Computed values

r²SCAN on HSE06 geometries gives C in an interstitial position in Si (charge +1, spin 1/2, about C2v symmetry, nucleus: Si with 4 Si at 2.35 to 2.36 Å, 7.02 Å from the atom with the most spin, mean of 4 alike) (remark: the isotropic part lacks core polarization) an isotropic ²⁹Si hyperfine parameter A_iso of -4.10 MHz and an anisotropic ²⁹Si hyperfine constant b (A∥ = a + 2b) of -0.80 MHz.

DD-PBE0 on HSE06 geometries predicts that Cl on C's site in 3C-SiC in F-43m (3C polytype, charge +2, spin 1/2, about Td symmetry, nucleus: Si with 3 C at 1.82 Å and 1 Cl at 2.31 Å, with the most spin, mean of 4 alike) (remark: the cell is far too small for this state; the isotropic part lacks core polarization) has an isotropic ²⁹Si hyperfine parameter A_iso of -12.9 MHz and an anisotropic ²⁹Si hyperfine constant b (A∥ = a + 2b) of -6.92 MHz.